Simulation summary

Formula; Space group; Case; Method; Remark; Result
Hf4NbC5; C2/m, No. 12; neutral missing C atom (VC) (site 1 of 3), 30-atom cell, from the pure elements; r2SCAN+SOC; doubtful: it includes the strain energy of another functional's geometry; ΔEf 1.56 eV
Cs2GeSeTe(010) surface; P2_1/m, No. 11; 6.6 Å film; r²SCAN; -; calculated band gap 1.84 eV
Mg5Zn(11-20) surface; P-6m2, No. 187; 6.3 Å film; HSE06; -; DOS within ~0.2 eV of EF 0.398 states/eV per atom
In2AlN3(11-20) surface; P-3m1, No. 164; 9.4 Å film; HSE06; -; electron affinity (EA) 4.66 eV